At the MACE-MPA-0 (machine-learned potential) level, HfTiSiGeO8 in I-4m2, tetragonal shows a modulus of rigidity (Hill average) of 70.44 GPa, an E_Hill of 189.8 GPa, a single-crystal elastic constant C11 of 291.5 GPa, a single-crystal elastic constant C12 of 168.9 GPa, a single-crystal elastic constant C13 of 139.4 GPa and a single-crystal elastic constant C33 of 390.4 GPa.

According to r2SCAN meta-GGA, MgLiBi in P4/nmm has an E_form of -0.45 eV per atom.

According to PBE+D3, Ba2PbSnH8 in P4mm, tetragonal (remark: doubtful: it includes the strain energy of another functional's geometry) has an E_form of -0.15 eV per atom.

At the PBE+D3(BJ) level, W4SSe7 in P3m1, trigonal (-1% (0001) biaxial strain) shows an ε_⊥ (normal to the (0001) plane) of 0.400 %.

At the r2SCAN meta-GGA level, rock-salt strontium telluride shows a modulus of rigidity (Hill average) of 22.40 GPa, an E_Hill of 55.36 GPa, a single-crystal elastic constant C11 of 82.38 GPa, a single-crystal elastic constant C12 of 11.19 GPa and a single-crystal elastic constant C44 of 16.28 GPa.

According to GGA-PBEsol, a sheet of GaSbSe2Te (remark: doubtful) has an E_vac − E_VBM of 5.29 eV.

At the GGA-PBEsol level, CsRbPb2Br6 in P4/mmm, tetragonal (cell parameters taken from CsRbPb2Cl6) shows an avg. NN distance r_NN of 3.028 Å and an avg. NN distance at the Br site (2 neighbors) of 2.801 Å.

According to HSE06 hybrid DFT, SnGePbSiO8 in Imm2, orthorhombic has a calculated energy gap of 2.21 eV.

According to GGA-PBE, Fe2Ni3 in P-3m1, trigonal (-1.5% (0001) biaxial strain) has a near-Fermi-level density of states (DOS, window half-width ≈ 0.2 eV) of 1.144 states/eV per atom, an electron spin polarization in an energy window around E_F of -60.35 %, a largest local spin magnetic moment μ_spin of 2.488 μB, a strain energy E_s of 6.801 meV per atom and a half-trace of the in-plane stress tensor (compression negative) of -6.045 GPa.

At the r2SCAN meta-GGA level, zinc aluminate in I4/mmm, tetragonal (remark: doubtful: it includes the strain energy of another functional's geometry) shows an E_form of -1.60 eV per atom. As measured, ZnAl2O4 (cubic, Fd-3m) has a formation enthalpy of -2071.1 kJ/mol (298 K).

At the r2SCAN meta-GGA level, Ga4As3Sb in R3m (-0.8% biaxial strain in the (0001) plane) shows a strain energy E_s of 1.616 meV per atom and a half-trace of the in-plane stress tensor (compression negative) of -1.262 GPa.

According to r2SCAN meta-GGA, Cs2AuBiBr6 in P4/mmm, tetragonal (P = 4 GPa) (remark: doubtful) has a near-Fermi-level density of states (DOS, window half-width ≈ 0.2 eV) of 0.136 states/eV per atom.